PBEsol gives a silicon-for-nitrogen substitution in GaN (neutral charge state with 1 unpaired electron) (remark: from a small supercell, whose images affect the defect strongly) a distance from Si to Ga (the 4th nearest Ga) of 2.25 Å and a stretching force constant between Si and Ga (the 4th nearest Ga) of 9.6 eV/Å².